Simulation summary

formula  space group  case  experimental value  theory  surface formation energy [J/m^2]
4H-elemental silver  -  (0001)-oriented surface  Ag (Fm-3m): mean surface energy 1.14 J/m²  r²SCAN  0.91
Y2RuPd  #225  (110)-oriented surface  -  GGA-PBE  1.27